[r2SCAN] Pt3Cu2Ag in P-3m1 (remark: metallic, and in good metals electrons carry most of the heat): K/G = 2.85, longitudinal sound velocity = 4.35 km/s, vt = 2.13 km/s, mean sound velocity vm = 2.39 km/s, Debye temperature = 292 K, κL,min = 0.81 W m⁻¹ K⁻¹
[r2SCAN] Cu1 O6 Te1 Zn2 in P21/c: K/G = 2.46, longitudinal sound velocity = 5.81 km/s, vt = 2.99 km/s, mean sound velocity vm = 3.34 km/s, Debye temperature = 452 K, κL,min = 1.3 W m⁻¹ K⁻¹
[r2SCAN] C1 Ge2 La2 Ni2 in C2/m (remark: metallic, and in good metals electrons carry most of the heat): K/G = 2.24, longitudinal sound velocity = 4.30 km/s, vt = 2.27 km/s, mean sound velocity vm = 2.54 km/s, Debye temperature = 285 K, κL,min = 0.70 W m⁻¹ K⁻¹
[r2SCAN] Ag1 As2 Ca1 Cu2 in P-3m1 (remark: metallic, and in good metals electrons carry most of the heat): K/G = 3.36, longitudinal sound velocity = 4.02 km/s, vt = 1.85 km/s, mean sound velocity vm = 2.09 km/s, Debye temperature = 236 K, κL,min = 0.62 W m⁻¹ K⁻¹
[r2SCAN+rVV10] BaSrIrGa in R3m (remark: metallic, and in good metals electrons carry most of the heat): K/G = 3.50, longitudinal sound velocity = 2.50 km/s, vt = 1.14 km/s, mean sound velocity vm = 1.28 km/s, Debye temperature = 118 K, κL,min = 0.25 W m⁻¹ K⁻¹
[r2SCAN] Ge1 O6 Te1 Zn1 in P-31c: K/G = 2.30, longitudinal sound velocity = 6.27 km/s, vt = 3.29 km/s, mean sound velocity vm = 3.68 km/s, Debye temperature = 496 K, κL,min = 1.5 W m⁻¹ K⁻¹
[r2SCAN] In2 Sr1 Y1 in P4/mmm (remark: metallic, and in good metals electrons carry most of the heat): K/G = 1.96, longitudinal sound velocity = 3.56 km/s, vt = 1.96 km/s, mean sound velocity vm = 2.18 km/s, Debye temperature = 210 K, κL,min = 0.43 W m⁻¹ K⁻¹
[r2SCAN] Cu2 Ir1 O9 Sr3 in P-3m1: K/G = 2.07, longitudinal sound velocity = 6.03 km/s, vt = 3.27 km/s, mean sound velocity vm = 3.65 km/s, Debye temperature = 477 K, κL,min = 1.3 W m⁻¹ K⁻¹